compound, case, functional, remark, b(⁶¹Ni) (A∥ = a_iso + 2b) [MHz]
c-boron nitride, "Ni-for-B substitution (NiB), charge 0, spin 3/2, about Td symmetry, nucleus: Ni with 4 N at 1.79 Å, part of the defect and with the most spin", DD-PBE0 on HSE06 geometries, "transition-metal guests' couplings missed their lab check; the orbital term is left out, and may be large", 0.00